Formula & Symmetry & Functional & Total magnetic moment per atom [Bohr magnetons per atom] \\
\hline
Ti$_{7}$Sn & I4/mmm & PBEsol & 0.07 \\
Co5Ni4 & I4/mmm & PBEsol & 1.18 \\